Simulation summary

BST 50/50 in Pm, +2.25% axial strain in the [010] direction
functional: DFT (PBEsol)
b lattice parameter: 8.040 angstrom
mass per unit volume: 5.577 g/cm3